{"compound": "orthorhombic Nb6Si", "space_group": "Cmcm, orthorhombic", "method": "r2SCAN meta-GGA", "net spin moment [μ_B/atom]": 0.00}
{"compound": "orthorhombic AlCrO4F", "space_group": "P212121, orthorhombic", "method": "r2SCAN+rVV10", "net spin moment [μ_B/atom]": 0.00}
{"compound": "Ca3Cu8O11", "space_group": "Pmmn", "method": "r2SCAN+U+rVV10", "net spin moment [μ_B/atom]": 0.00}
{"compound": "monoclinic Nb2VSe9", "space_group": "P21/m, monoclinic", "method": "r2SCAN+rVV10", "net spin moment [μ_B/atom]": 0.00}
{"compound": "Cs13Fe17O32", "space_group": "I-4", "method": "r2SCAN+U", "net spin moment [μ_B/atom]": 0.08}
{"compound": "Ga2TaO3", "space_group": "P2", "method": "r2SCAN meta-GGA", "net spin moment [μ_B/atom]": 0.00}
{"compound": "Ni2BO4", "space_group": "Pnma", "method": "r2SCAN+U", "net spin moment [μ_B/atom]": 0.43}
{"compound": "triclinic KCu2Cl4F", "space_group": "P-1, triclinic", "method": "r2SCAN+rVV10", "net spin moment [μ_B/atom]": 0.00}
{"compound": "monoclinic Ga2TeF4", "space_group": "P21/c, monoclinic", "method": "r2SCAN+rVV10", "net spin moment [μ_B/atom]": 0.00}
{"compound": "hexagonal DyPtAu", "space_group": "P-62m, hexagonal", "method": "r2SCAN meta-GGA", "remark": "4f moments left out", "net spin moment [μ_B/atom]": 0.00}
{"compound": "monoclinic VCr2CoAs3", "space_group": "P21/m, monoclinic", "method": "r2SCAN+rVV10", "net spin moment [μ_B/atom]": 0.00}
{"compound": "orthorhombic Nb7B2", "space_group": "Cmmm, orthorhombic", "method": "r2SCAN meta-GGA", "net spin moment [μ_B/atom]": 0.00}